Computed values

According to r2SCAN, the tetragonal MnRh<sub>4</sub>In<sub>3</sub>(100) surface (P4/mmm) (remark: on the MnRh2In side of (100), O next to In, Mn and Rh, H to Mn and Rh) has a H<sub>2</sub>O dissociated-state energy with the fragments next to each other (r2SCAN meta-GGA) of -1.04 eV.

At the r2SCAN level, the A15 Nb<sub>3</sub>Ir(100) surface (remark: on the Nb side of (100), O next to Nb, H to Ir) shows a H<sub>2</sub>O dissociated-state energy with the fragments next to each other (r2SCAN meta-GGA) of -2.03 eV.

According to r2SCAN, the (110) surface of TiFe (Pm-3m) (remark: on (110), next to Fe and Ti) has a H<sub>2</sub>O dissociated-state energy with the fragments next to each other (r2SCAN meta-GGA) of -3.49 eV.

At the r2SCAN level, the orthorhombic Sc<sub>6</sub>CoRu<sub>5</sub>(011) surface (Immm) (remark: on (011), O next to Sc, H to Co and Ru) shows a H<sub>2</sub>O dissociated-state energy with the fragments next to each other (r2SCAN meta-GGA) of -2.80 eV.

According to r2SCAN, the (210) surface of HfCuGe (Pnma) (remark: on (210), O next to Hf, H to Cu and Hf) has a H<sub>2</sub>O dissociated-state energy with the fragments next to each other (r2SCAN meta-GGA) of -2.34 eV.

At the r2SCAN level, the orthorhombic Nb<sub>7</sub>B<sub>6</sub>C<sub>3</sub>(010) surface (Cmmm) (remark: on the second side of (010), O next to Nb, H to C) shows a H<sub>2</sub>O dissociated-state energy with the fragments next to each other (r2SCAN meta-GGA) of -0.87 eV.

According to r2SCAN, the stannite-type Cu<sub>2</sub>CdSnTe<sub>4</sub>(001) surface (remark: on (001), O next to Cu, H to Te) has a H<sub>2</sub>O dissociated-state energy with the fragments next to each other (r2SCAN meta-GGA) of 1.38 eV.

At the r2SCAN level, the orthorhombic YRuB<sub>2</sub>(101) surface (Pnma) (remark: on (101), next to Ru and Y) shows a H<sub>2</sub>O dissociated-state energy with the fragments next to each other (r2SCAN meta-GGA) of -2.76 eV.

According to r2SCAN, the trigonal diniobium carbide(0001) surface (P-3m1) (remark: on (0001), next to Nb) has a H<sub>2</sub>O dissociated-state energy with the fragments next to each other (r2SCAN meta-GGA) of -2.90 eV.

According to r2SCAN, the orthorhombic TiGeSi(131) surface (Cmcm) (remark: on (131), O next to Ti, H to Si) has a H<sub>2</sub>O dissociated-state energy with the fragments next to each other (r2SCAN meta-GGA) of -1.34 eV.

At the r2SCAN level, the orthorhombic VFe<sub>2</sub>B<sub>4</sub>(001) surface (Immm) (remark: on (001), next to Fe) shows a H<sub>2</sub>O dissociated-state energy with the fragments next to each other (r2SCAN meta-GGA) of -0.39 eV.

At the r2SCAN level, the tetragonal Fe<sub>3</sub>Co<sub>4</sub>Si(114) surface (I4/mmm) (remark: on (114), next to Co and Fe) shows a H<sub>2</sub>O dissociated-state energy with the fragments next to each other (r2SCAN meta-GGA) of -1.28 eV.

According to r2SCAN, the (01-18) surface of Zr4CN3 (R-3m) (remark: on (01−18), O next to Zr, H to C) has a H<sub>2</sub>O dissociated-state energy with the fragments next to each other (r2SCAN meta-GGA) of -1.40 eV.

According to r2SCAN, the rhombohedral ordered Hf<sub>0.5</sub>Ti<sub>0.5</sub>N(10-14) surface (R-3m) (remark: on (10−14), O next to Hf, H to N) has a H<sub>2</sub>O dissociated-state energy with the fragments next to each other (r2SCAN meta-GGA) of -1.07 eV.

According to r2SCAN, the monoclinic Zr<sub>2</sub>Ti<sub>2</sub>C<sub>3</sub>(001) surface (C2/m) (remark: on (001), O next to Ti and Zr, H to C) has a H<sub>2</sub>O dissociated-state energy with the fragments next to each other (r2SCAN meta-GGA) of -3.33 eV.

At the r2SCAN level, the (113) surface of Fe3Ir8 (C2/m) (remark: on (113), O next to Fe and Ir, H to Ir) shows a H<sub>2</sub>O dissociated-state energy with the fragments next to each other (r2SCAN meta-GGA) of -0.57 eV.